Computed values

At the HSE06 (relaxed in HSE06) level, Cl on O's site in amorphous InGaZnO4 (at an O site originally bonded to Ga at 1.86 Å, Zn at 1.97 Å, In at 2.21 Å, Fermi level at the conduction band minimum, against ½Cl2 and ½O2) (remark: a learned potential made the glass; not checked against measurements; one site in one model; includes a lasting rearrangement of the glass) shows a defect formation energy E^f[X^q] for q = +1 of 2.00 eV. According to ωB97M-V/SMD//B3LYP-D4 with 12 explicit outer waters, the aqueous equilibrium [Hf(OH)4(H2O)2] + C6H9NO6 ⇌ [Hf(C6H6NO6)(OH)(H2O)3] + 2 H2O (ligand, in any protonation state: nitrilotriacetate) (remark: not checked against measurements, and ωB97M-V/SMD's mean absolute error on binding constants is 2.5 log units; a structure keeps a stray imaginary mode) has a log_10 K (25 °C) of 18.6 and a standard Gibbs free energy of reaction at 25 °C of -106.4 kJ mol⁻¹.